{"compound": "conversion of WO2Cl2 and SiH3N(CH3)2 into WO2(N(CH3)2)Cl and SiH3Cl by ligand exchange in the vapor phase", "method": "transition-state theory with Eckart tunneling on ωB97M-V//ωB97X-D3(BJ)", "remark": "not checked against measurements", "log₁₀ reaction probability per collision (100 °C, high-pressure limit)": -8.4, "log₁₀ reaction probability per collision (200 °C, high-pressure limit)": -8.1, "log₁₀ reaction probability per collision (300 °C, high-pressure limit)": -7.8, "log₁₀ reaction probability per collision (400 °C, high-pressure limit)": -7.6}
{"compound": "amorphous 5:1:3 indium-gallium-zinc oxide", "system": "O atom (bonded to 2 In and 2 Zn; 3.13 Å from the defect) at interstitial H (charge -1; as a hydroxyl; nearest metals Zn at 2.4 Å, In at 2.6 Å, In at 2.7 Å, In at 2.7 Å and In at 2.8 Å)", "method": "HSE06 on r2SCAN geometries", "remark": "such values missed their lab check; a learned potential made the glass; it may ionize in a larger cell; metals trap two of the electrons, and in HSE06 such forms are almost never as stable as charge +1", "oxygen-17 quadrupolar coupling C_Q [MHz]": -2.82}
{"compound": "diamond cubic Si", "system": "zinc-oxygen pair (Zn_Si–O_i), charge -1, spin 1/2, about Cs symmetry, nucleus: Si with 3 Si at 2.33 to 2.36 Å and 1 Zn at 2.36 Å, 3.46 Å from the atom with the most spin", "method": "DFT-HSE06", "remark": "the isotropic part lacks core polarization", "eigenvalue of A(²⁹Si) closest to zero [MHz]": -108, "²⁹Si A-tensor principal component of second-largest magnitude [MHz]": -111, "largest-magnitude principal value of the ²⁹Si hyperfine tensor [MHz]": -163}
{"compound": "A15 Mo3Ge", "system": "(111) single crystal, in-plane transport perpendicular to [10-1], fully diffuse surface scattering (p = 0)", "method": "r2SCAN + a Boltzmann size-effect model", "remark": "not checked against measurements; its bulk resistivity comes from a calculation that missed its lab check", "resistivity at 295 K for a film thickness of 5 nm [μΩ cm]": 23.4, "resistivity at 295 K for a film thickness of 10 nm [μΩ cm]": 19.2, "resistivity at 295 K for a film thickness of 20 nm [μΩ cm]": 17.1}
{"compound": "the gas-phase dissociative ionization e⁻ + GeH3Me → GeH3 + CH3⁺ + 2 e⁻", "method": "PBE0-D3(BJ)//ωB97X-D3(BJ)", "remark": "not checked against measurements", "thermodynamic threshold energy at 0 K [eV]": 13.23}
{"compound": "Ga2O3 in the amorphous state", "system": "O atom (bonded to 3 Ga at 1.87 to 1.95 Å) (the 3rd highest in coupling of 3 such), quenched, defect-free, sample ID 1", "method": "DFT-r2SCAN", "remark": "such values missed their lab check; a learned potential made the glass", "oxygen-17 quadrupolar coupling C_Q [MHz]": 5.38, "quadrupolar asymmetry": 0.64}
{"compound": "SiH3(NMe2) adsorbed on amorphous InGaZnO4 with 6.9 OH per nm²", "system": "coverage 0.86 per nm², intact", "method": "rev-vdW-DF2//r2SCAN+rVV10", "remark": "not checked against measurements; partly dissociated, with a bond stretched by over 18%; one small patch, and a learned potential made the glass; the surface is metastable, as it has a lower form", "ΔE_ads (negative means binding) [eV]": -1.09}
{"compound": "amorphous Si3N4 with 4.3 NH2 and 4.3 NH per nm²", "system": "MoO2Cl2 adsorbed on a full inhibitor layer of methanesulfonic acid (bound by MeSO3H + NH2* → CH3SO3* + NH3; 3.4 per nm²), less one molecule per cell,, 1.16 nm² cell", "method": "optB88-vdW//r2SCAN+rVV10", "remark": "not checked against measurements; one patch of a glass that a learned potential made; the slab has a lower form", "energy change on adsorption of the intact molecule (negative if bound) [eV]": -1.11}